Computed values

CrInO2 (11-20) in R-3m, 7.5-Å-thick slab by DFT (LDA) => magnetic moment 0.72 μB/atom
Y7Pd2S2 in Imm2, (010) surface, 7.4 Å film by r2SCAN+SOC => work function 3.52 eV
BiCo3La3 (0001) in P6_3/m, 10.6-Å-thick slab by DFT-HSE06 => calculated band gap 0.00 eV
NbSe2 (niobium diselenide) in P-6m2 by HSE06+D3(BJ) => density of states within about 0.4 eV of the Fermi level 0.607 states/eV per atom
Ag8Sc in I4/mmm, neutral vacancy on the Ag sublattice (V_Ag) (next to 11 Ag and 1 Sc), Ag-rich environment, 27 atoms per supercell by DFT-r2SCAN => formation energy 0.75 eV
CaMnNiP2 in I-4m2, neutral Ca vacancy, 25-atom cell, from the pure elements by DFT-HSE06 (remark: doubtful: it includes the strain energy of another functional's geometry) => formation energy 2.93 eV
Al2Cu4Zr3 in C2/m by DFT-PBEsol => calculated band gap 0.00 eV
CuAgF6 (11-20) in R-3, 13.1-Å-thick slab by DFT-PBEsol => mean distance to the nearest neighbour 1.862 Å, distance between the film's outermost nuclei 13.07 Å, shortest distance between two atoms 1.728 Å
PbSn5S6 in C2/m by PET-MAD-S 1.6 (machine-learned potential) => volume 25.1 Å³/atom
Pt2TaSi3, slab model of the (010) surface, thickness t ≈ 9 Å (ordered-cell indices), Ti substitution at the outermost Ta sites by DFT-r2SCAN => density of states within about 0.2 eV of the Fermi level 0.463 states/eV per atom
Zn2MgS2Se (100) in Imm2, 11.7-Å-thick slab by r2SCAN+D3(BJ)-ATM => calculated smallest direct gap 2.905 eV
In2CuAgSe4 (100) in I-42m, 8.9-Å-thick slab by HSEsol => ionization potential 6.19 eV
GaAu3Sr2 in Pmm2, neutral Au antisite on the Ga site (Au_Ga), periodic cell with 24 atoms by mBEEF => density of states within about 0.4 eV of the Fermi level 0.480 states/eV per atom
WTaCN (11-20) in P-6m2, 4.4-Å-thick slab by HISS => density of states within about 0.2 eV of the Fermi level 0.545 states/eV per atom
SnPt3 (0001) in P6_3/mmc, 6.9-Å-thick slab by DFT-HSE06 => density of states within about 0.2 eV of the Fermi level 0.658 states/eV per atom
V2TiSi6 in C222, Nb-for-vanadium substitution (Nb_V), 1 in every 8 substituted by MACE-MPA-0 (machine-learned potential) => substitution energy -0.21 eV
GaInPd2Ti2 in P-6m2 by DFT-r2SCAN => lattice constant a 4.534 Å, lattice constant c 5.459 Å
Pd4Pt4In in I4/mmm by DFT-HSE06 => formation energy -0.30 eV/atom
Na4Rb2Cs2Se3S in I4mm by DFT-HSE06 => calculated band gap 2.97 eV
Ga3Co4Mg (11-20) in R-3m, 10.1-Å-thick slab by DFT-HSE06 => density of states within about 0.2 eV of the Fermi level 0.294 states/eV per atom
Ni3Ta (0001) in P6_3/mmc, 8.5-Å-thick slab by MACE-MPA-0 (machine-learned potential) => surface energy 2.32 J/m2
GdAg2 in I4/mmm, (110) surface, 13.0 Å film by DFT-HSE06 => density of states within about 0.2 eV of the Fermi level 0.412 states/eV per atom, spin polarisation near the Fermi level 3.91 %, largest spin moment on one atom 7.287 μB
Cu4Ni2Y (101) in I4/mmm, 7.6-Å-thick slab by HSE12s+SOC => work function 4.37 eV
Ta3TiC2Sn2 in P3m1, neutral Ta interstitial, 32-atom cell, from the pure elements by DFT-PBEsol => formation energy 6.81 eV